DFT-r2SCAN predicts that an In atom (bonded to 5 O; 2.59 Å from the defect) at interstitial H (charge -1; as a hydroxyl; nearest metals Zn at 2.5 Å, In at 2.5 Å, In at 2.6 Å, Zn at 2.6 Å and In at 3.6 Å) in InGaZnO₄ (amorphous, low density, 5.24 g/cm³) (remark: such values missed their lab check, which had only other elements; a learned potential made the glass; metals trap two of the electrons, and in HSE06 such forms are almost never as stable as charge +1; includes a lasting rearrangement of the glass) has a C_Q (e²qQ/h) of ¹¹⁵In of 183 MHz and a ηQ of 0.42.